Simulation summary

## Zn diffusion along the (10-11)[1-210] symmetric tilt grain boundary in hcp Ru
r2SCAN meta-GGA results
remark: this method missed its lab check
ΔE_sub of Zn relative to the most stable Zn state there: 0.00 eV
relative stability of the Zn_Ru–V_Ru pair (energy above the most stable Zn state there): 1.93 eV

## intergranular diffusion of Zn along the Σ5 (001) twist grain boundary of fcc Cu
r2SCAN meta-GGA results
remark: this method missed its lab check
ΔE_sub of Zn relative to the most stable Zn state there: 0.00 eV
relative stability of the Zn_Cu–V_Cu pair (energy above the most stable Zn state there): 0.54 eV
ΔE of the Zn interstitial or interstitialcy vs. the most stable Zn configuration there: 0.65 eV

## zinc diffusion in bulk face-centered cubic iridium
r2SCAN meta-GGA results
remark: this method missed its lab check
ΔE_sub of Zn relative to the most stable Zn state there: 0.00 eV
relative stability of the Zn_Ir–V_Ir pair (energy above the most stable Zn state there): 1.63 eV

## Zn diffusion along the coincidence interface of Ir(111) with Ti-terminated TiN(111), matched at 16:13 surface cells, rotated by 13.9°, TiN strained by 0.8% and 0.8%
RPBE results
remark: the same calculation in r2SCAN missed its lab check; an idealized interface
ΔE_sub of Zn relative to the most stable Zn state there: 0.00 eV